Q: What does DFT-r2SCAN give for monoclinic Ag6ZnAl5 [C2/m, no. 12]?
A: The number of 4d electrons per silver atom in filled states is 9.8, the centre of gravity of the occupied Ag 4d states with respect to the Fermi energy is -5.72 eV, the number of 3d electrons per zinc atom in filled states is 10, the centre of gravity of the occupied Zn 3d states with respect to the Fermi energy is -7.90 eV, the number of 3p electrons per aluminum atom in filled states is 2.5 and the centre of gravity of the occupied Al 3p states with respect to the Fermi energy is -4.04 eV.